Calculated properties

Compound; Symmetry; System; Theory; Remark; Result
gaseous Al(SH)2; -; name: bis(sulfanyl)aluminium; G0W0@ωB97X-D3(BJ)//ωB97X-D3(BJ); not checked against measurements; "binding energy of occupied level 1, counted from the highest, with levels of like energy grouped 8.3 eV; binding energy of occupied level 2, counted from the highest, with levels of like energy grouped 9.9 eV; binding energy of occupied level 3, counted from the highest, with levels of like energy grouped 10.6 eV; binding energy of occupied level 4, counted from the highest, with levels of like energy grouped 11.1 eV; binding energy of occupied level 5, counted from the highest, with levels of like energy grouped 11.5 eV; binding energy of occupied level 6, counted from the highest, with levels of like energy grouped 12.5 eV"
α-cristobalite SiO2(101) with a single-silanol surface concentration of 4.9 × 10¹⁴ cm⁻²; -; "reaction O-H* + O-AlMe(OiPr)* → (O)2Al(OiPr)* + CH4 (later ligand exchange; following O-H* + AlMe2(OiPr) → O-AlMe(OiPr)* + CH4; the grafted Al is bonded to one O and one OH of the surface), A_cell = 1.63 nm²"; transition-state theory on r2SCAN+rVV10; this method missed its lab check on barriers; "log₁₀ k at 100 °C (barrier crossing, k in s⁻¹) 3.1; log₁₀ k at 200 °C (barrier crossing, k in s⁻¹) 5.1; log₁₀ k at 300 °C (barrier crossing, k in s⁻¹) 6.4; log₁₀ k at 400 °C (barrier crossing, k in s⁻¹) 7.4"
amorphous oxide with a metal composition of In:Ga:Zn = 3:2:1; -; metal atom (of those within 4 Å) whose 1s level changes most at an O vacancy (charge +2); r2SCAN ΔSCF; "not checked against measurements; a learned potential made the glass; without the cell's charged background, about 0.2 eV higher per unit of positive charge; some sites include a lasting rearrangement of the glass"; "avg. ΔBE(Ga 2p) (9 Ga sites, vs. mean Ga BE of the defect-free film) 0.33 eV; Ga 2p XPS binding-energy shift from the element's average in the defect-free film (lowest of 9 sites occupied by Ga) -0.67 eV; maximum ΔEB(Ga 2p) over 9 Ga-occupied sites, referenced to the mean for Ga in the defect-free film 0.85 eV"
the reaction TaCp(NH)(CO)2* → TaCp(CO)2* + NH* on N-terminated ε-TaN(10-11); -; -; optB88-vdW//rev-vdW-DF2; "this method puts whole depositions too far uphill; a pose with a barely broken bond is lower"; energy of reaction with all species adsorbed separately -0.25 eV
bare Mo(110); -; "band of the bend of CH bonded to two C and two Mo (mixed with the C-C stretch of CH bonded to two C and two Mo; the 5th highest in wavenumber of 7 such; 2 modes per cell) at the reacting site after the step RuCp2 → Ru(C5H5)* + C5H5*, 1.1 nm² cell"; rev-vdW-DF2; "such values missed their lab check in r2SCAN+rVV10; the product may have lower forms"; intensity-weighted harmonic frequency ΣI_iω_i/ΣI_i 901 cm-1
AlSb; F-43m; Na on Al's site, charge -2, no free-carrier scattering, 1e20 defects/cm³, 300 K, relaxation-time approximation; PBEsol (partly with r2SCAN force constants) + T-matrix and Boltzmann transport; "the same calculation in r2SCAN missed its lab check on dopants that give free carriers; the defect's scattering is probably a little low; rough, as an atom is too loosely held to be harmonic"; "phonon frequency at 50% cumulative lattice thermal conductivity 1.5 THz; phonon MFP at 50% thermal conductivity accumulation 94 nm"
H interstitial defect near the HfO2–GaN(0001) interface; -; 1.2 Å into the GaN from interface 1, the Ga face, (0001), of GaN against HfO2, bonded to 1 N at charge +1, bonded to 1 Ga + 1 Hf at charge -1; HSE06 hybrid DFT; "one site in one model; its depth differs with its charge; this method missed its lab check; includes rebonding"; 1D configuration coordinate offset ΔQ, charge states +1/-1 9.1 amu^½ Å
orthorhombic perovskite ZrPbO3; Pbam; P interstitial defect; DD-RSH-CAM; this charge state isn't settled; "nearest-neighbor P-O distance (charge state +5) 1.51 Å; nearest-neighbor P-O distance (charge state +3) 1.56 Å; nearest-neighbor P-O distance (charge state +2) 1.58 Å; nearest-neighbor P-O distance (charge state +1) 1.61 Å; nearest-neighbor P-Pb distance (charge state -3) 2.55 Å"
Sb_Ta in a-TaC; -; site average; r2SCAN meta-GGA; "not checked against measurements; a learned potential made the glass; sites were chosen for an easy hop of the host's atom"; dopant–vacancy pair binding energy, adjacent Ta vacancy, positive if attractive 0.69 eV
amorphous gallium-zinc oxide (2:1 Ga:Zn); -; "Ga atom (bonded to 4 O; 3.52 Å from the defect) at an O vacancy (charge +2; the missing O was bonded to 2 Ga and 2 Zn; nearest metals Ga at 2.2 Å, Zn at 2.4 Å, Ga at 2.4 Å, Zn at 2.7 Å and Zn at 2.8 Å)"; r2SCAN meta-GGA; "such values missed their lab check; a learned potential made the glass"; "C_Q(⁷¹Ga) -11.8 MHz; η (EFG) 0.88"
β-Si3N4(0001) with 6.0 OH and 6.0 NH per nm²; -; "C atom (in C16H40N4Ta, which has no bond to the surface; bonded to 3 H and C; one of 9 alike) of reacted Ta(NtBu)(NEt2)3 (turned into C16H40N4Ta (with H from the slab, with no bond to the surface)), coverage 0.67 per nm²"; r2SCAN ΔSCF on r2SCAN+rVV10 geometries; "not checked against measurements; the surface is metastable, as it has a lower form; other products may be lower"; "core-level C 1s binding-energy shift (relative to C bonded to 3 H and C in gaseous Ta(NtBu)(NEt2)3, a mean over 9 such atoms) 0.89 eV; initial-state part of the C 1s shift (relative to C bonded to 3 H and C in gaseous Ta(NtBu)(NEt2)3, a mean over 9 such atoms) 1.48 eV; final-state (screening) part of the C 1s shift (relative to C bonded to 3 H and C in gaseous Ta(NtBu)(NEt2)3, a mean over 9 such atoms) -0.59 eV"
pristine m-ZrO2(-111); -; ordered monolayer of the carboxylic acid C13H10O2 (R-COOH → RCOO* + H*, R = biphenyl-4-yl, H* on a surface anion), Γ = 2.25 molecules nm⁻², 1/cell; BEEF-vdW on rev-vdW-DF2 geometries; not checked against measurements; reaction energy per molecule relative to the uncoated surface and gas-phase molecules (negative = favorable) -2.42 eV
Al2Cu; I4/mcm; free-standing 1.12 nm thick (101) film, 18-atomic-layer slab, Al-terminated on both sides, unrelaxed spacing of 0.34 Å to the subsurface Cu layer, ordered N adlayer of 4.3 atoms/nm² on the top surface; r2SCAN meta-GGA; "this method missed its lab check on elements' work functions; partly reconstructed from the ideal cut"; WF (avg. of top and bottom faces) 4.46 eV
amorphous Ga2O3; -; "O atom (bonded to 3 Ga; to 4 Ga without the defect; 2.45 Å from the defect) at an O vacancy with one H 2.4 Å away (charge -1; as H on metal; the missing O was bonded to 4 Ga; the metals nearest to the vacant site are Ga at 1.2 Å, Ga at 1.5 Å, Ga at 3.2 Å, Ga at 3.4 Å and Ga at 3.4 Å)"; LAK on r2SCAN geometries; "such values missed their lab check; a learned potential made the glass; metals trap two of the electrons"; C_Q (e²qQ/h) of ¹⁷O 5.05 MHz
wurtzite GaN; P63mc; Mn on Ga's site next to a vacancy of Ga, charge -2, spin 3/2, about Cs symmetry, nucleus: Ga with 4 N at 1.85 to 1.98 Å, 3.17 Å from the atom with the most spin, mean of 2 alike; DD-PBE0 on HSE06 geometries; may be spin-contaminated; "⁶⁹Ga quadrupole coupling constant -31.6 MHz; integrated spin magnetization in the atom's Voronoi volume 0.010 electrons"
Sb2Te3; -; recoiling Te atom, quintuple-layer tetradymite, 3 bonded Sb, 140 atoms at 0 K with the r2SCAN+rVV10 lattice, PKA direction roughly 3° from [11-20], 42° from pointing at a bonded neighbour, its line passing 0.2 Å from the Te atom 4.3 Å ahead, a single 8.29 eV recoil event; RPBE on r2SCAN geometries; not checked against measurements; total formation energy of the relaxed residual defects 2.14 eV
single carbon atom on a pristine suspended single-layer 1H-WSe2 membrane; -; -; rev-vdW-DF2 on r2SCAN+rVV10 geometries; "barely checked against measurements; a lower state that displaces an atom of the sheet isn't counted"; Eb (most stable site, vs. free atom, positive when bound) 4.36 eV
isolated Au adatom on Cu(111) under 1.5% biaxial compressive strain; -; -; transition-state theory on r2SCAN+rVV10; "not checked against measurements; only a scale, as the barrier is under 3 kT"; "hopping rate per path in the easiest direction at 25 °C 1.4e+11 s⁻¹; hopping rate per path in the easiest direction at 100 °C 2.2e+11 s⁻¹; hopping rate per path in the easiest direction at 250 °C 3.5e+11 s⁻¹; hopping rate per path in the easiest direction at 400 °C 4.5e+11 s⁻¹"
wurtzite AlN; P63mc; S on N's site next to Zr on Al's site, charge 0, spin 1, about C3v symmetry, nucleus: Al with 4 N at 1.83 to 1.91 Å, 3.2 Å from the atom with the most spin, mean of 6 alike; HSE06 hybrid DFT; the isotropic part lacks core polarization; "smallest-magnitude principal component of A(²⁷Al) 2.24 MHz; aluminum-27 A-tensor principal value ranked second by magnitude 3.45 MHz; largest-magnitude principal component of A(²⁷Al) 4.27 MHz"
sphalerite-structure AlN:(Sr,Zr) with 12.5 at.% Sr and 12.5 at.% Zr relative to all cations; -; fully relaxed, single Al36Sr6Zr6N48 SQS; r2SCAN+rVV10; -; "ECN(Al) 3.9; mean Al bond length 1.915 Å; ECN(Zr) 3.9; mean Zr bond length 2.066 Å; ECN(Sr) 4.0; mean Sr bond length 2.390 Å"
N dangling bond bonded to three Ga, close to the interface of SiO2 on polar Al0.25Ga0.75N faces; -; 0.9 Å into the Al0.25Ga0.75N from interface 2, the N face, (000-1), of Al0.25Ga0.75N against SiO2, total charge 0, reaction: N-H → bare N + H on a nearby anion; r2SCAN meta-GGA; "one path at one site in one model; not checked against measurements"; "barrier for the forward reaction 1.14 eV; backward barrier 0.36 eV; reaction energy ΔEr (EFS − EIS) 0.78 eV"
(0001) surface of rhenium carrying 3.8 Cl per nm² on the terrace; -; etch step *ReCl2 + *Cl → ReCl3(g) (the Re is an adatom, and takes Cl from the terrace), 1.05 nm² slab cell; RPBE//r2SCAN+rVV10; not checked against measurements; reaction energy excluding product desorption 0.52 eV
reaction IrCl(CO)3* → IrCl(CO)2* + CO* on Si-terminated IrSi(011) (axes b < a < c) precovered with 7.6 CH3 per nm²; -; slab cell with a surface area of 1.57 nm²; optB88-vdW//rev-vdW-DF2; "the same calculation in rev-vdW-DF2 missed its lab check on clean surfaces' barriers; the layer rearranges into a higher form than its reference, and a lower one may exist; it binds differently on the clean surface"; change in transition-state energy from the clean surface, with both energies relative to the gas 3.27 eV
amorphous Ga-Zn oxide (Ga:Zn = 5:1); -; "O atom (bonded to 3 Ga; 3.27 Å from the defect) at interstitial H (charge +1; as a hydroxyl; nearest metals Ga at 2.3 Å, Ga at 2.4 Å, Ga at 2.7 Å, Ga at 2.9 Å and Ga at 3.0 Å)"; r2SCAN meta-GGA; "not checked against measurements; a learned potential made the glass; without the cell's charged background, about 0.2 eV higher per unit of positive charge; with the core hole its sign may differ"; "initial-state contribution to the O 1s binding energy shift from the average over O atoms in the defect-free film 0.06 eV; O 1s binding energy shift in the initial-state approximation, relative to the same atom without the defect 0.40 eV"
zircon-type ZrSiO4; -; Zr-site Y, total spin moment of 1 μB in the 0 charge state and 0 μB in the -1 charge state; DD-r2SCAN; -; "charge-state transition level (0/−) referenced to the VBM 0.90 eV; charge-state transition level (0/−) under the CBM 6.78 eV"
free-standing 1H-WS2 monolayer with one top-face S monovacancy and a single N atom on the sheet; -; -; transition-state theory on r2SCAN+rVV10; "not checked against measurements; a lower path may be missing; the atom probably desorbs more easily than it passes; rough, by a factor of ten or more; no tunnelling"; "base-10 log of the rate constant for penetrating the sheet in s⁻¹, from the site reached on landing from above, at 25 °C -113.3; log10 of the prefactor for crossing the barrier through the sheet in s⁻¹ (from where it lands from above, 25 °C) 13.4; base-10 log of the rate constant for penetrating the sheet in s⁻¹, from the site reached on landing from above, at 400 °C -42.8; log10 of the prefactor for crossing the barrier through the sheet in s⁻¹ (from where it lands from above, 400 °C) 13.3"
AlH3Br adsorbed on Al-terminated D023-ZrAl3(110); -; -; rev-vdW-DF2; "this method missed its lab check; some starts fell apart, so it may be short-lived"; formation energy relative to Al(s), HBr(g) and H2(g) -2.39 eV
a-InGaZnO4; -; reaction Zn-O + CH3OH → Zn-OCH3 + H-O of one molecule with one Zn-O bond, at one 1.97 Å bond between the attacked Zn (bonded to 4 O) and the leaving O (bonded to 2 Zn and 2 In, at 84°, 113° and 166° to the bond), selected for its low transition state; transition-state theory on r2SCAN+rVV10; "not checked against measurements; a learned potential made the glass; other bonds change too; the highest of 2 saddles; includes the molecule's move from another atom, where it may react more easily; rough, as the saddle's unstable mode wasn't resolved; a higher saddle may lie on the way; no tunnelling or back reaction"; "log10 of the pre-exponential factor in s⁻¹ at 25 °C, including the zero-point contribution 12.1; log10 of the pre-exponential factor in s⁻¹ at 400 °C, including the zero-point contribution 12.5; log10 of the pre-exponential factor in s⁻¹ at 900 °C, including the zero-point contribution 12.7"
monoclinic HfO2; -; Mg–S defect pair (Mg_Hf–S_O), charge +4, at a 3-fold site of O, C1 symmetry, local vibrational mode: the 2nd highest of 2; r2SCAN meta-GGA; -; "fractional contribution to the mode's kinetic energy from the larger contributor of 2 oxygen atoms 1.52 Å from the defect's sulfur 0.40; proportion of the vibrational mode's kinetic energy carried by an O neighbour 1.52 Å away from the S of the defect (lesser share of 2 such neighbours) 0.32; proportion of the vibrational mode's kinetic energy localised on the sulfur of the defect 0.25"
gas-phase protolysis WH2Cp2 + CH3SH → WH2(CH3S)Cp + CpH; -; -; transition-state theory with Eckart tunneling on ωB97M-V//ωB97X-D3(BJ); "this method missed its lab check on rates; part of the path wasn't followed, so the barrier may be higher"; "common logarithm of the limiting high-pressure reaction probability per collision at 100 °C -26.7; common logarithm of the limiting high-pressure reaction probability per collision at 200 °C -22.2; common logarithm of the limiting high-pressure reaction probability per collision at 300 °C -19.2; common logarithm of the limiting high-pressure reaction probability per collision at 400 °C -17.1"
amorphous In-Zn oxide (In:Zn = 1:3); -; "Zn atom (bonded to 4 O; to 5 O without the defect; 2.05 Å from the defect) at an O vacancy (charge +2; the missing O was bonded to 4 Zn; nearest metals Zn at 1.9 Å, Zn at 2.1 Å, Zn at 2.4 Å, Zn at 2.9 Å and Zn at 2.9 Å)"; HSE06 on r2SCAN geometries; "such values missed their lab check; a learned potential made the glass"; ⁶⁷Zn quadrupole coupling constant (C_Q) -20.9 MHz
CuAu-I ordered In0.5Ga0.5As; -; Sn–vacancy defect pair (Sn_In–V_Ga), In and Ga in alternate (001) planes (the real alloy is mostly random), charge -2, atom: Sn with 4 As at 2.59 to 2.65 Å, part of the defect; HSE06 ΔSCF on r2SCAN geometries; "such values missed their lab check, which had only other elements; one k-point can split like atoms by about 0.3 eV"; Sn 3d core-level binding energy shift relative to substitutional Sn on the In site in charge state +1 -0.77 eV